First-principles data

Formula  Symmetry  Case  Method  Remark  Result
Hf₄ZrN₅  Immm  -  MS2  -  average DOS within approximately ±0.2 eV of the Fermi level 0.284 states/eV per atom
InAlPSb  P3m1  -2% biaxial strain in the (11-20) plane  PBE  -  average DOS within approximately ±0.2 eV of the Fermi level 0.082 states/eV per atom; strain energy Es 6.871 meV/atom; average of the two in-plane principal stresses (tension taken as positive) -1.991 GPa
TaNb₃CB₃  R3m  -  PBEsol  -  average DOS within approximately ±0.2 eV of the Fermi level 0.287 states/eV per atom
LuCoGa5  P4/mmm  -  PBEsol  -  average DOS within approximately ±0.2 eV of the Fermi level 0.296 states/eV per atom
TaW₂Mo₂  I4/mmm  -  PBE  -  average DOS within approximately ±0.2 eV of the Fermi level 0.376 states/eV per atom
CoPdCuIn  F4̄3m  on the lattice of CoNiCuIn  LDA  doubtful  average DOS within approximately ±0.2 eV of the Fermi level 0.804 states/eV per atom
TiVC₂  R3̄m  -  WC  -  average DOS within approximately ±0.2 eV of the Fermi level 0.412 states/eV per atom; average vF 4.157 10⁵ m/s
B2 AuMg  Pm3̄m  +1.2% uniaxial strain along [001]  PBEsol  -  average DOS within approximately ±0.2 eV of the Fermi level 0.290 states/eV per atom; average vF 13.36 10⁵ m/s